rev-vdW-DF2//r2SCAN+rVV10 predicts that the reaction HF(g) → F(surface) + 1/2 H2(g) on F-adsorbed Si(100) (θ = 10.2 F/nm², clean starting surface: p(2×2), buckled dimers) (1.18 nm² surface cell) (remark: r2SCAN+rVV10 missed its lab check on metals; a rebuilt layer, which a real surface needn't reach) has a mean differential reaction energy over the range from zero to this coverage of -1.69 eV.
r2SCAN on r2SCAN+rVV10 geometries predicts that an N atom (bonded to 2 H and N, and to Ir of the surface; one of 2 alike) of intact adsorbed N2H4 on adsorbate-free Ir(111) (areal coverage of 0.98 per square nanometer) has a N Bader charge (ground state) of -0.79 e, a final-state partial charge on N from Bader analysis, including the charge of the core hole of -1.00 e and a number of electrons gained by the adsorbate on core-hole formation from Bader analysis, which overestimates the charge transfer of 0.70.
PBE0-D3(BJ) gives gaseous BMe2(OSiH3) a B-C bond length (central atom to ligand) of 1.568 Å, a B-O bond length (central atom to ligand) of 1.368 Å, a q_IAO of the central B of 0.51 e and a q(B) of the central atom from Bader analysis of 2.14 e.
HSE06 (partly with r2SCAN force constants) + T-matrix and Boltzmann transport gives the point defect Cr_{Ga} in rhombohedral ZnInGaO4 (R3m) (ordered cell, q = +1, 2 unpaired spins, no phonon-electron scattering, n_def = 1e20 cm⁻³, 300 K, BTE-RTA) (remark: the same calculation in r2SCAN missed its lab check on dopants that give free carriers; the defect's scattering is probably a little low; leaves out scattering by the defect's spin or reorientation; the real, disordered material conducts heat much less well) a phonon frequency at 50% cumulative lattice thermal conductivity of 1.8 THz and a mean free path below which phonons carry 50% of the heat of 180 nm.
rev-vdW-DF2//r2SCAN+rVV10 gives the reaction O-H* + GeH4 → O-GeH3* + H2 on amorphous HfO2 with 6.7 OH/nm² (1.19 nm² supercell) (remark: r2SCAN+rVV10 missed its lab check on barriers; one patch of a glass that a learned potential made) a transition-state energy relative to the adsorbed state of 1.51 eV and a TS energy relative to separated reactants of 1.19 eV.
PBEsol predicts that polar orthorhombic (Pca21) Hf0.5Zr0.5O2 with Y on 12.5% of the cation sites and compensating vacancies on 3.12% of the O sites ((001) film at 0% biaxial strain, one quasi-random Hf14Zr14Y4O62 cell, single domain, axis 1 the long one and 3 along the polarization as counted from fluorite) (remark: not checked against measurements) has a stiffness coefficient C11 of 323 GPa, a stiffness coefficient C22 of 367 GPa, a stiffness coefficient C33 of 371 GPa, a stiffness coefficient C23 of 130 GPa, a stiffness coefficient C13 of 114 GPa and a stiffness coefficient C12 of 140 GPa.
r2SCAN+rVV10 predicts that Mg single atom + V_S(top) + V_S(bottom), nearest pair, in free-standing 1T-TiS2 monolayer (remark: this method missed its lab check; the empty opening is metastable) has a maximum binding energy over all sites, relative to the free atom (positive = bound) of 2.28 eV, a ΔE_TS for atom permeation, referenced to the gas-phase atom of -0.95 eV, an adsorption energy at the most stable site relative to bulk Mg, negative if more stable than the bulk of -0.46 eV, an E_f of the penetration transition state (μ_Mg = bulk Mg) of 0.87 eV, an energy of the most strongly bound site measured from the adatom state on the pristine sheet of 0.57 eV and a saddle-point energy for permeation through the sheet, relative to an adatom on the pristine sheet of 1.90 eV.
optB88-vdW//rev-vdW-DF2 gives orthorhombic Pd5Al3 (Pbam) (remark: counts from a falsely ferromagnetic state of an element) an E_form of -0.84 eV/atom.
r2SCAN+rVV10//rev-vdW-DF2 predicts that the dissociation of adsorbed Al(CH3)Cl2 into adsorbed Al(CH3)Cl and Cl on the Al/Rh-terminated RhAl(110) surface (remark: this method puts whole depositions too far uphill) has a ΔE of reaction with adsorbates at infinite separation of -0.06 eV.
PBEsol on HSE06 geometries predicts that a vacancy of O in cubic Y2O3 (Ia-3) (charge -1, spin 1/2, about C1 symmetry, nucleus: Y with 5 O at 2.28 to 2.30 Å, 4.0 Å from the atom with the most spin) (remark: hardly checked against measurements for such a metal; the orbital term is left out, and may be large; the isotropic part lacks core polarization) has an isotropic HFCC of ⁸⁹Y of -41.8 MHz and a ⁸⁹Y dipolar hyperfine coupling constant T (A∥ = A_iso + 2T) of -2.47 MHz.
r2SCAN with HSE06 band edges gives the point defect Er_{Si} in alpha-Si3N4 (6c site, 4-fold coordinated by nitrogen, average site–N distance 1.74 Å) (remark: this method missed its lab check) a highest stable charge state of 1 e and a lowest charge state that is stable of -1 e.
HSE06-D3(BJ)//r2SCAN+rVV10 gives the reaction N-H* + MoO2(acac)2 → N-MoO(OH)(acac)2* (MoO2(acac)2 = bis(acetylacetonato)dioxomolybdenum) on AlN(0001), with NH2 on three in four of the top Al atoms and NH3 on the rest (1.00 nm² cell) (remark: not checked against measurements; other bonds change too; the polar slab has an unscreened field) an adsorbed-product state energy with respect to the isolated reactants (with annealing of the surface) of -0.85 eV.